First-principles data

With HSE06, we obtain for CsLu2Br7 (space group Cmmm) a formation energy of -2.04 eV/atom. Calculations on orthorhombic LaTiO3 (space group Pnma) with PBEsol yield a formation energy of -3.33 eV/atom. Calculations on tetragonal Cr₂Co₅NiS₈ (space group I4̄m2) with r2SCAN yield a formation energy of -0.46 eV/atom. With LDA, we obtain for monoclinic Au₃Ag₇ (space group C2/m) (remark: doubtful: it includes the strain energy of another functional's geometry) a formation energy of -0.02 eV/atom. With r2SCAN, we obtain for orthorhombic Ba₄Pd₈As₄Bi₃Sb (space group Amm2) a formation energy of -0.78 eV/atom. Calculations on monoclinic CaPb₂SnS₄ (space group P2/m) with mBEEF yield a formation energy of -0.95 eV/atom. Calculations on monoclinic Hf₂Zr₂C₂SO (space group P2/m) with LDA (remark: doubtful: it includes the strain energy of another functional's geometry) yield a formation energy of -1.72 eV/atom. Calculations on tetragonal SrPd₂Si₂ (space group I4/mmm) with BLYP (remark: doubtful: it includes the strain energy of another functional's geometry) yield a formation energy of -0.64 eV/atom. Calculations on tetragonal PtAu₂Zn (space group P4mm) with PBEsol yield a formation energy of -0.22 eV/atom. Calculations on Ga5AlN3Sb3 (space group Cm) with r2SCAN+D3(BJ)+SOC (remark: doubtful: it includes the strain energy of another functional's geometry) yield a formation energy of -0.16 eV/atom. Calculations on tetragonal MoCr₄ (space group I4/m) with r2SCAN+rVV10 (remark: doubtful: it includes the strain energy of another functional's geometry) yield a formation energy of 0.28 eV/atom. Calculations on orthorhombic Ca₂AgN (space group Cmcm) with r2SCAN+rVV10 (remark: doubtful: it includes the strain energy of another functional's geometry) yield a formation energy of -0.74 eV/atom. With HSE06, we obtain for Hf3Co2Si3 (space group Cmcm) a formation energy of -0.74 eV/atom. Calculations on monoclinic Na₂Li₂ZrO₄ (space group C2/m) with r2SCAN yield a formation energy of -2.56 eV/atom. Calculations on hexagonal WNi₃ (space group P6₃/mmc) with LDA (remark: doubtful: it includes the strain energy of another functional's geometry) yield a formation energy of -0.07 eV/atom. With optB86b-vdW, we obtain for yttrium hypocarbide electride (space group R3̄m) (remark: doubtful: it includes the strain energy of another functional's geometry) a formation energy of -0.38 eV/atom. With WC, we obtain for monoclinic Y₃Se₂S₂ (space group C2/m) (remark: doubtful: it includes the strain energy of another functional's geometry) a formation energy of -2.15 eV/atom. With PET-OMAD-S (machine-learned potential), we obtain for Ti2Te3 (space group C2/m) a formation energy of -0.76 eV/atom. Calculations on rhombohedral TaNiSi (space group R3̄m) with MACE-MPA-0 (machine-learned potential) yield a formation energy of -0.13 eV/atom. Calculations on monoclinic Ag₂In₃ (space group C2/m) with r2SCAN yield a formation energy of 0.00 eV/atom. With r2SCAN+rVV10, we obtain for a sheet of Pt2PdSe6 (space group P-31m) (1 layer) (remark: doubtful: it includes the strain energy of another functional's geometry) a formation energy of -0.31 eV/atom. With HSE06, we obtain for orthorhombic zinc diarsenide (ZnAs₂) (space group Pna2₁) (remark: doubtful: it includes the strain energy of another functional's geometry) a formation energy of -0.24 eV/atom. When ZnAs2 (P21/c) is measured, the formation enthalpy is -10 kcal/mol, or -0.145 eV/atom (298 K). With HSE06, we obtain for tetragonal U₂MoWN₈ (space group I4/mmm) a formation energy of -0.36 eV/atom. With LDA, we obtain for orthorhombic Sc₂SbBi (space group Pbcm) (remark: doubtful: it includes the strain energy of another functional's geometry) a formation energy of -0.92 eV/atom. Calculations on hexagonal YPt₂Al (space group P6₃/mmc) with MACE-MPA-0 (machine-learned potential) yield a formation energy of -1.20 eV/atom. With SevenNet-0 (machine-learned potential), we obtain for scandium orthoaluminate perovskite a formation energy of -3.30 eV/atom. With LDA, we obtain for orthorhombic Ir₈Mg₅CdSi₂ (space group Amm2) (remark: doubtful: it includes the strain energy of another functional's geometry) a formation energy of -0.43 eV/atom. With PET-MAD-S 1.6 (machine-learned potential), we obtain for tetragonal TiIr₂Ga (space group I4/mmm) a formation energy of -0.89 eV/atom. Calculations on Mg2Al3GaS4Se4 (space group P1) with PBEsol yield a formation energy of -1.01 eV/atom. Calculations on orthorhombic Cd₂ZnS₂Te (space group Imm2) with HSE06 yield a formation energy of -0.71 eV/atom. Calculations on cubic CoPt₇ (space group Fm3̄m) with OFR2 yield a formation energy of -0.04 eV/atom. With r2SCAN+rVV10, we obtain for monoclinic Ge₂SbS₃ (space group P2₁/m) a formation energy of -0.24 eV/atom.